{"compound": "Ag2O", "space_group": "P4_2/mnm, No. 136", "observed": "Ag2O (Pn-3m): band gap 1.2 eV (approximate value)", "method": "r2SCAN", "theoretical band gap [eV]": 0.00}
{"compound": "BaPtS2", "space_group": "P4/mbm", "method": "r2SCAN+rVV10", "static dielectric constant": 14.6}
{"compound": "NdGd(BO3)2", "space_group": "P2_1/m, No. 11", "method": "r2SCAN, at 300 K with vibrations", "volume at 300 K with vibrations by r2SCAN [Å³ per atom]": 11.60}
{"compound": "Li(H2Se)(SeH)", "space_group": "C2/m, No. 12", "method": "HSE06", "theoretical least direct gap [eV]": 4.30}
{"compound": "K2PdF4", "space_group": "C2/m, No. 12", "method": "rev-vdW-DF2", "volume [Å³/atom]": 17.4}
{"compound": "NaAg2SbCl6", "space_group": "R-3, No. 148", "method": "r2SCAN+rVV10", "magnetic moment [μB/atom]": 0.00}
{"compound": "Ca6BiAsN2", "space_group": "P4/mmm, No. 123", "method": "r2SCAN+rVV10", "magnetic moment [μB/atom]": 0.00}
{"compound": "CaSO4", "space_group": "Ama2, No. 40", "system": "spin-restricted", "method": "r2SCAN", "theoretical least direct gap [eV]": 7.20}
{"compound": "Cu3GaTe2I2", "space_group": "P-4m2", "method": "r2SCAN+rVV10", "hole mass in the heaviest direction [mₑ]": 0.72, "holes' distance to the next band at their edge [eV]": 0.00, "electrons' least distance to the next band, among the states near their edge [eV]": 0.94, "holes' least distance to the next band, among the states near their edge [eV]": 0.00}
{"compound": "SrPt3P", "space_group": "P4mm, No. 99", "observed": "SrPt3P (antiperovskite-based tetragonal, P4/nmm): superconducting temperature 8.4 K", "method": "isotropic Eliashberg theory in r2SCAN", "superconducting temperature by isotropic Eliashberg theory in r2SCAN [K]": 7.3}
{"compound": "RuPdAl2", "space_group": "Fm-3m", "method": "r2SCAN", "width of the hyperbolic range of photon energy [eV]": 0.00, "chroma C*": 6, "lightness L*": 73, "redness a*": 6, "yellowness b*": 3, "least plasma energy over polarisations [eV]": 4.90}
{"compound": "K5InB6O12", "space_group": "C2, No. 5", "method": "r2SCAN with independent particles and HSE06's gap, at 589 nm", "birefringence at 589 nm, if that lies below the direct gap": 0.097, "refractive index at 589 nm, if that lies below the direct gap": 1.67}